r²SCAN with HSE06 band edges run on beta-dialuminium titanium pentaoxide [Cmcm], Cl_O, site (0, 0.04, 0.62), multiplicity 8, Wyckoff letter f finished: transition level ε(+1/0) measured from the VBM = 3.86 eV, transition level ε(+1/0) measured down from the CBM = 0.89 eV
r2SCAN run on m-hafnium(IV) oxide, N_O-C_O associate (remark: C_O–N_O(+7) may not be converged; the host may rearrange around C_O(+6); C_O(+6) may not be converged; a level of C_O–N_O may be missing) finished: binding energy Eb (C_O[+6] + N_O[+1] -> (C_O-N_O)[+7], > 0 is attractive) = 0.35 eV
r2SCAN run on BaAu2GeS4 [C2221], (011) surface, ending in AuS over 3 S finished: surface energy γ = 0.2 J/m²
HSE06 run on Na₂Ba₂UO₂S₄ [P-1], V_Na (remark: further charges may be stable) finished: transition level ε(0/-1) measured from the VBM = 0.43 eV, transition level ε(0/-1) measured down from the CBM = 2.13 eV
r2SCAN run on ZrAgAl [P-6m2], (0001) surface, ending in half a plane of Zr over AgAl finished: mean of the two principal surface stresses (tension positive) = -0.3 N/m
r²SCAN+rVV10 run on C₄H₆DyFO₆ [C2/m] (remark: 4f levels left out) finished: distance to the convex hull = 127 meV/atom, density = 3.27 g cm⁻³
r2SCAN run on Ca₂Ge₀.₂₅Si₀.₇₅O₄ [Pnma], configurationally random alloy finished: energy of mixing = 1.2 meV/atom, solid-solution interaction parameter W = 0.047 eV per shared site, density = 3.13 g cm⁻³, departure of the cell volume from Vegard's law (positive if larger) = 0.0 %
r²SCAN with HSE06 band edges run on Bi3In4S10 [P-1], Se on S's site, site 2i at 0.37 0.52 0.9 finished: transition level ε(+2/0) measured from the VBM = 0.62 eV, transition level ε(+2/0) measured down from the CBM = 0.96 eV